Ca2PbS3 in P-3m1 | r2SCAN+rVV10 (remark: or more) | heaviest principal electron mass: 50 m₀